DFT results

sarcopside-type ferrous orthophosphate, T/K = 300; r2SCAN+U; 100 × F$_{cubic}$/F$_{harmonic}$ at classical thermal displacements: 14; percentage of the inverse lifetime of heat-carrying phonons due to four-phonon collisions: 8; Wigner coherence term as a percentage of total κ$_L$: 9
scandium digermanide (space group Cmcm), T/K = 300; r²SCAN; 100 × F$_{cubic}$/F$_{harmonic}$ at classical thermal displacements: 19; percentage of the inverse lifetime of heat-carrying phonons due to four-phonon collisions: 9; Wigner coherence term as a percentage of total κ$_L$: 2